{"formula": "tetragonal Ba1 Ca2 O1 P2 Sr1", "sg": "I4mm", "case": "[001] axis strained uniaxially by +1%", "xc": "r2SCAN+rVV10", "computed energy band gap [eV]": 1.11}
{"formula": "trigonal O6 Se1 Sn1 Sr1", "sg": "P312", "xc": "hybrid DFT (HSE06)", "elastic stiffness constant C33 [GPa]": 120.4, "elastic stiffness constant C44 [GPa]": 40.51, "Poisson's ratio (Hill)": 0.291, "aggregate compressional wave velocity VP [km/s]": 5.832, "transverse elastic wave velocity in the polycrystal [km/s]": 3.164, "ΘD (elastic) [K]": 440.1}
{"formula": "akimotoite (MgSiO3)", "sg": "R-3", "case": "-1.5% uniaxial strain along [1-100]", "xc": "DFT (PBEsol)", "E_strained − E_unstrained [meV atom⁻¹]": 2.297, "stress along the uniaxial loading direction (positive for tension) [GPa]": -5.579}
{"formula": "Mg4Mn4Si3Ge", "sg": "I4mm", "case": "+1.5% uniaxial strain along [110]", "xc": "DFT (r2SCAN)", "remark": "not the ground state; doubtful: the cells may be in different spin or electronic states, so their differences needn't come from the stated change; without LO-TO splitting", "highest Γ-point phonon frequency [1/cm]": 339}
{"formula": "monoclinic strontium carbonate", "sg": "P2₁/m", "xc": "DFT (PBEsol)", "bulk modulus B0 [GPa]": 61, "expt.": "SrCO3 (strontianite, Pnma): bulk modulus = 58 GPa (isothermal, pressure derivative assumed 4, DAC compression)"}
{"formula": "SrCu2O2", "sg": "I41/amd", "case": "+1.5% biaxial strain in the (001) plane, other dimensions held", "xc": "DFT (r2SCAN)", "E_strained − E_unstrained [meV atom⁻¹]": 2.485, "avg. in-plane stress (+ = tension) [GPa]": 2.088}
{"formula": "InAsO4", "sg": "Cmcm", "xc": "DFT (r2SCAN)", "volume per atom [Å3/atom]": 13.2}
{"formula": "Sr3CaS2O2", "sg": "Cmmm", "xc": "DFT (r2SCAN)", "mean interatomic distance between sulfur and its 6 nearest neighbouring atoms [Å]": 2.809}
{"formula": "trigonal silicon diselenide", "sg": "P-3m1", "case": "keeping the SiS₂ lattice", "xc": "r2SCAN+D3(BJ)", "softest optical mode frequency at q = 0 (negative if unstable) [1/cm]": 151.7}
{"formula": "rhombohedral RbBiTe₂ (rubidium bismuth telluride)", "sg": "R-3m", "xc": "PET-OMAD-S (machine-learned potential)", "volume per atom [Å3/atom]": 37.9}
{"formula": "AlPS3Se", "sg": "P1", "xc": "DFT (PBEsol)", "static k value": 8.4}
{"formula": "orthorhombic ordered Mg₀.₅Hg₀.₅S₀.₇₅Te₀.₂₅", "sg": "Cmmm", "xc": "MS-PBEl", "formation enthalpy [eV per atom]": -0.57}
{"formula": "hexagonal intermetallic Ta₂Al", "sg": "P6₃/mmc", "xc": "DFT (r2SCAN)", "volume per atom [Å3/atom]": 17.0}
{"formula": "TaN", "sg": "P-62m", "xc": "hybrid DFT (HSE06)", "formation enthalpy [eV per atom]": -1.31, "expt.": "TaN (phase not stated): formation enthalpy = -242.62 kJ/mol (298 K)"}
{"formula": "rhombohedral PbSnTe₂ (lead tin telluride)", "sg": "R3m", "case": "[1-100] axis strained uniaxially by -2.4%", "xc": "DFT (LDA)", "E_strained − E_unstrained [meV atom⁻¹]": 2.331, "stress along the uniaxial loading direction (positive for tension) [GPa]": -0.931}
{"formula": "monoclinic Hf2 S4 Se2 Sn1", "sg": "Cm", "xc": "rVV10", "modulus of rigidity (Hill average) [GPa]": 18.37, "Hill Young's modulus EH [GPa]": 46.81, "Poisson's ratio (Hill)": 0.274}
{"formula": "ZnPbSb2", "sg": "I-42d", "xc": "DFT (PBEsol)", "formation enthalpy [eV per atom]": 0.10}
{"formula": "monoclinic tantalum pentoxide", "sg": "C2/m", "case": "at 3 GPa", "xc": "hybrid DFT (HSE06)", "computed energy band gap [eV]": 3.60, "expt.": "Ta2O5 (phase not stated) at ambient pressure: band gap = 3.85 eV (crystalline)"}
{"formula": "monoclinic As1 Ga3 In1 N3", "sg": "Cm", "case": "(010) plane strained biaxially by +3%", "xc": "DFT (PBEsol)", "softest optical mode frequency at q = 0 (negative if unstable) [1/cm]": 73.84}
{"formula": "monoclinic C2 Ca1 N2 Se2", "sg": "C2/c", "xc": "r2SCAN+D3(BJ)", "computed minimum direct band gap [eV]": 3.428}
{"formula": "beta-Sn", "sg": "I41/amd", "xc": "hybrid DFT (HSE06)", "softest optical mode frequency at q = 0 (negative if unstable) [1/cm]": 47.35}
{"formula": "rhombohedral NaScAg₂Cl₆ (sodium scandium silver chloride)", "sg": "R3", "xc": "rev-vdW-DF2", "remark": "doubtful", "mh* (harmonic average over directions) [m_e]": 2.890}
{"formula": "hexagonal As1 B1 Ca3 O3", "sg": "P6₃/mmc", "xc": "DFT (r2SCAN)", "volume per atom [Å3/atom]": 16.9}
{"formula": "monoclinic CdBiP (cadmium bismuth phosphide)", "sg": "C2", "xc": "PET-MAD-S 1.6 (machine-learned potential)", "remark": "without LO-TO splitting", "highest Γ-point phonon frequency [1/cm]": 404}
{"formula": "tetragonal C1 O1 V2", "sg": "I4₁/amd", "xc": "HISS", "remark": "without LO-TO splitting", "highest Γ-point phonon frequency [1/cm]": 700}
{"formula": "hexagonal MgRuAs (magnesium ruthenium arsenide)", "sg": "P-62m", "xc": "hybrid DFT (HSE06)", "computed energy band gap [eV]": 0.00}
{"formula": "PbHg3TeSe3", "sg": "Cm", "xc": "DFT (PBEsol)", "bulk modulus B0 [GPa]": 15}
{"formula": "tetragonal intermetallic Zn₄Cu", "sg": "I4/mmm", "xc": "hybrid DFT (HSE06)", "remark": "without LO-TO splitting", "highest Γ-point phonon frequency [1/cm]": 185}
{"formula": "orthorhombic Br3 Cl1 Cs1 Mg1 Rb1", "sg": "Imm2", "xc": "DFT (r2SCAN)", "electron band mass [m_e]": 0.38}
{"formula": "triclinic Bi3 Br4 S4 Sb1", "sg": "P1", "case": "(100) plane strained biaxially by -1.2%", "xc": "HSE06+D3(BJ)", "remark": "without LO-TO splitting", "highest Γ-point phonon frequency [1/cm]": 333}
{"formula": "tetragonal ordered Cd₀.₅Hg₀.₅S", "sg": "P-4m2", "case": "at 8 GPa", "xc": "Stillinger-Weber (force field)", "volume per atom [Å3/atom]": 22.5}
{"formula": "cubic intermetallic HfPdAgAl", "sg": "F-43m", "xc": "GAM", "electronic density of states near the Fermi level (within about 0.2 eV) [states/eV per atom]": 0.370, "average Fermi velocity [10⁵ m/s]": 4.713, "modulus of rigidity (Hill average) [GPa]": 38.90, "Hill Young's modulus EH [GPa]": 106.3, "elastic stiffness constant C11 [GPa]": 148.0, "elastic stiffness constant C12 [GPa]": 124.1}